Calculated properties

Task: estimate the DFT-HSE06 result for PbCdNiO4 [Imma].
Answer: computed Eg (direct) 1.23 eV and computed band-gap energy (incl. SOC) 1.24 eV

Task: estimate the DFT-HSE06 result for CsNbSe3 [Cmc21].
Answer: computed Eg (direct) 0.51 eV, computed band-gap energy (incl. SOC) 0.53 eV and computed spin-orbit-corrected direct band-gap energy 0.53 eV

Q: What does DFT-HSE06 give for C42H18F8O4 [P-1]?
A: The computed Eg (direct) is 1.66 eV and the computed band-gap energy (incl. SOC) is 1.64 eV.

Task: estimate the DFT-HSE06 result for metavariscite-type InPO4·2H2O.
Answer: computed Eg (direct) 6.04 eV and computed band-gap energy (incl. SOC) 6.04 eV